Computed values

formula	system	functional	remark	result
gaseous MoOBr	name: bromooxomolybdenum	ωB97M-V//ωB97X-D3(BJ)	a ground state's spin is unsure	Mo 5s weight in the excess-electron MO of the relaxed anion 50 %; Mo 4d weight in the excess-electron MO of the relaxed anion 42 %; O 2p weight in the excess-electron MO of the relaxed anion 5 %; root-mean-square radius of the excess electron's orbital at the optimized anion geometry 1.9 angstrom
gaseous Mo(CO)2(NH3)	name: amminedicarbonylmolybdenum	ωB97M-V//ωB97X-D3(BJ)	-	Mo 5s weight in the excess-electron MO of the relaxed anion 49 %; C 2s weight in the excess-electron MO of the relaxed anion 6 %; residual weight of the relaxed anion's extra-electron orbital after projecting out the occupied free-atom shells 35 %; root-mean-square radius of the excess electron's orbital at the optimized anion geometry 3.1 angstrom
gaseous MoCl	name: molybdenum monochloride	ωB97M-V//ωB97X-D3(BJ)	a ground state's spin is unsure	Mo 5s weight in the excess-electron MO of the relaxed anion 45 %; Mo 4d weight in the excess-electron MO of the relaxed anion 22 %; Cl 3p weight in the excess-electron MO of the relaxed anion 10 %; residual weight of the relaxed anion's extra-electron orbital after projecting out the occupied free-atom shells 20 %; root-mean-square radius of the excess electron's orbital at the optimized anion geometry 2.3 angstrom
gaseous MoH	name: molybdenum monohydride	ωB97M-V//ωB97X-D3(BJ)	a ground state's spin is unsure	Mo 5s weight in the excess-electron MO of the relaxed anion 72 %; H 1s weight in the excess-electron MO of the relaxed anion 6 %; residual weight of the relaxed anion's extra-electron orbital after projecting out the occupied free-atom shells 18 %; root-mean-square radius of the excess electron's orbital at the optimized anion geometry 3.0 angstrom
gaseous MoCp(NO)	name: (cyclopentadienyl)(nitrosyl)molybdenum	ωB97M-V//ωB97X-D3(BJ)	-	Mo 5s weight in the excess-electron MO of the relaxed anion 32 %; Mo 4d weight in the excess-electron MO of the relaxed anion 31 %; O 2p weight in the excess-electron MO of the relaxed anion 12 %; C 2p weight in the excess-electron MO of the relaxed anion 10 %; N 2p weight in the excess-electron MO of the relaxed anion 8 %; residual weight of the relaxed anion's extra-electron orbital after projecting out the occupied free-atom shells 5 %
gaseous Mo(O)Et	name: ethyloxomolybdenum	ωB97M-V//ωB97X-D3(BJ)	a ground state's spin is unsure	Mo 5s weight in the excess-electron MO of the relaxed anion 56 %; Mo 4d weight in the excess-electron MO of the relaxed anion 34 %; residual weight of the relaxed anion's extra-electron orbital after projecting out the occupied free-atom shells 5 %; root-mean-square radius of the excess electron's orbital at the optimized anion geometry 2.1 angstrom
gaseous MoHF	name: fluorohydridomolybdenum	ωB97M-V//ωB97X-D3(BJ)	-	Mo 5s weight in the excess-electron MO of the relaxed anion 54 %; Mo 4d weight in the excess-electron MO of the relaxed anion 44 %; root-mean-square radius of the excess electron's orbital at the optimized anion geometry 1.8 angstrom
gaseous Mo(OMe)	name: methoxomolybdenum	ωB97M-V//ωB97X-D3(BJ)	-	Mo 5s weight in the excess-electron MO of the relaxed anion 86 %; residual weight of the relaxed anion's extra-electron orbital after projecting out the occupied free-atom shells 10 %; root-mean-square radius of the excess electron's orbital at the optimized anion geometry 2.8 angstrom
gaseous Mo(NH2)3	name: triamidomolybdenum	ωB97M-V//ωB97X-D3(BJ)	-	Mo 5s weight in the excess-electron MO of the relaxed anion 45 %; Mo 4d weight in the excess-electron MO of the relaxed anion 45 %; residual weight of the relaxed anion's extra-electron orbital after projecting out the occupied free-atom shells 7 %; root-mean-square radius of the excess electron's orbital at the optimized anion geometry 2.7 angstrom
gaseous Mo(OEt)	name: ethoxomolybdenum	ωB97M-V//ωB97X-D3(BJ)	-	Mo 5s weight in the excess-electron MO of the relaxed anion 86 %; residual weight of the relaxed anion's extra-electron orbital after projecting out the occupied free-atom shells 10 %; root-mean-square radius of the excess electron's orbital at the optimized anion geometry 2.8 angstrom